Computed values

| Compound | Space group | Case | Theory | Remark | Result |
|---|---|---|---|---|---|
| Ir1 Mg1 Ni2 O6 | R3 | neutral Ni on the Ir site, 40-atom cell | r2SCAN | doubtful | M_tot per cell 5 μ_B; largest local spin magnetic moment μ_spin 1.357 μ_B |
| PdCu4Sb | F-43m | neutral Cu vacancy, 24-atom cell | HISS | - | electronic density of states near the Fermi level (within about 0.4 eV) 0.324 states/eV per atom |
| ordered Ta0.375Nb0.625P | Cm | neutral Nb vacancy (site 2 of 5), 32-atom cell, from the pure elements | rMS-RPBEl | doubtful: it includes the strain energy of another functional's geometry | energy of formation 4.68 eV |
| double perovskite La2ZnTiO6(010) surface | - | 5.6 Å film | PBEsol | - | E_vac − E_CBM 2.04 eV |